formula; space group; system; method; remark; formation energy [eV]
In5AlP6; Pmm2; neutral point defect V_P (site 3 of 4), 24-atom supercell, elemental reference states; SevenNet-l3i5 (machine-learned potential); -; 2.07
Cs2Au2SnS4; Fddd; neutral S vacancy, 36-atom cell, from the pure elements; r2SCAN+D3(BJ)-ATM; -; 1.74
Hf4Zr3N7; C2/m; neutral point defect Zr_Hf (site 2 of 2), 42-atom supercell, elemental reference states; HSE06; doubtful: it includes the strain energy of another functional's geometry; -0.15
LaZnF5; C2/c; neutral point defect V_Zn, 28-atom supercell, elemental reference states; SevenNet-0 (machine-learned potential); -; 7.74